DFT results

Ir(CH2CHCHCH2)Cp adsorbed on Ir(211) precovered with 7.7 CO per nm², A = 1.82 nm² by rev-vdW-DF2 -> q_Bader(ads) 0.45 e, adsorbate-induced work function change -0.93 eV, highest harmonic wavenumber of the adsorbate 3156 1/cm
MoO2Br2 adsorbed on Al-precovered Mo(321) with 5.4 Al atoms per nm², A = 1.11 nm² by rev-vdW-DF2 (remark: it may split as it lands) -> q_Bader(ads) -3.16 e, adsorbate-induced work function change -0.03 eV, highest harmonic wavenumber of the adsorbate 542 1/cm